DFT results

Formula	Space group	Case	Method	Result
MgCdGe2As4	I-4	-	PET-OMat-S (machine-learned potential)	formation energy -0.17 eV per atom
MgSn2Bi2	Cmc21, no. 36	on the lattice of MgSn2Sb2	DFT (PBEsol)	lowest optical phonon at the zone centre (negative if imaginary) 18.95 cm⁻¹